DFT results

| crystal | system | theory | remark | Gibbs free energy barrier at 25 °C (largest rise from the reactants or any preceding minimum) [kJ/mol] |
|---|---|---|---|---|
| the aqueous cleavage of the W-O bond of WO2(OH)-OWO2OH (a cluster model of WO3) by H2SO4 | 3 further explicit waters, etchant at 1 mol/L, its parts already together, an alternative to the lowest path found, a path on which the metal first binds the new group | ωB97M-V/C-PCM//B3LYP-D4 | this method missed its lab check; rough, as a constrained structure stands in for a saddle; the metal has fewer neighbors than in many solids, so may react far more easily than its film; the metal may hold too few waters; ωB97M-V's barriers on metals are below measured ones; forms with a further bridge, which can be much lower, were left out | 65.1 |
| HF2⁻-induced splitting of GeH(SiH3)(OH)-SiH3 (SiGe model cluster) at its Ge–Si bond under aqueous conditions | 3 extra explicit H2O, [etchant] = 1 M, direct, adduct-free alternative to the lowest pathway found | r2SCAN-D4/SMD//B3LYP-D4 | this method missed its lab check; ωB97M-V's barriers for Ge and SiGe are far above those from measured etch rates | 140.8 |